Calculated properties

## (100) LaIr<sub>2</sub>GeSi surface (space group I4mm, no. 107), 4.1 Å thick film
HSE06 results
remark: doubtful: it includes the strain energy of another functional's geometry
E<sub>surf</sub>: 1.8 J m-2

## (10-10) Cs<sub>2</sub>LiCrBr<sub>6</sub> surface (space group P-3m1, no. 164), 19.3 Å thick film
mBEEF results
remark: doubtful: it includes the strain energy of another functional's geometry
E<sub>surf</sub>: 0.1 J m-2